Within r2SCAN meta-GGA, a Ga atom (bonded to 5 O; 3.60 Å from the defect) at an O vacancy (charge 0; the missing O was bonded to 3 In; nearest metals In at 1.9 Å, In at 2.1 Å, In at 2.4 Å, Ga at 3.3 Å and Ga at 3.6 Å) in amorphous InGaZnO4 of low density (4.75 g/cm³) (remark: not checked against measurements; a learned potential made the glass; with the core hole its sign may differ) is found to have an initial-state Ga 1s core-level binding energy shift relative to the Ga average in the defect-free film of -0.07 eV and a Ga 1s binding energy shift in the initial-state approximation, relative to the same atom without the defect of 0.25 eV.